Calculated properties

- Te2Ti in #186: PBEsol+DMFT max. long-lived d moment (PM state) 0.111 Bohr magnetons, largest equal-time local magnetic moment of any d shell 1.538 Bohr magnetons, effective mass enhancement 1.159
- MnO in #8, at a pressure of 4 GPa: PBEsol+DMFT max. long-lived d moment (PM state) 4.795 Bohr magnetons, largest equal-time local magnetic moment of any d shell 4.816 Bohr magnetons